Simulation summary

Calculations on Ca on Ga's site next to a vacancy of N in wurtzite GaN (space group P63mc) (charge +1, spin 1/2, about Cs symmetry, nucleus: Ga with 4 N at 1.93 to 1.99 Å, 3.04 Å from the atom with the most spin, mean of 2 alike) with DD-PBE0 on HSE06 geometries yield a CQ(⁶⁹Ga) of 13.1 MHz and a Voronoi spin population of the atom of 0.004 electrons.
With hybrid DFT (HSE06), we obtain for the complex formed by a Mg dopant on a Ga site and a Zn dopant on a Ga site in β-gallium(III) oxide (charge 0, spin 1, on the Ga site with 4 O at a mean 1.84 Å and the Ga site with 6 O at a mean 2.00 Å, about C1 symmetry, nucleus: Ga with 4 O at 1.81 to 1.89 Å, 1.89 Å from the atom with the most spin) (remark: the ground state is unsure) a CQ(⁶⁹Ga) of 27.4 MHz, a quadrupolar asymmetry parameter ηQ of 0.71, a Voronoi spin population of the atom of -0.006 electrons, a site-projected net spin of s character (PAW sphere) of -0.004 electrons, a l = 1 component of the spin population in the atom's PAW sphere of -0.010 electrons and a d-orbital spin population in the atom's PAW sphere of 0.004 electrons.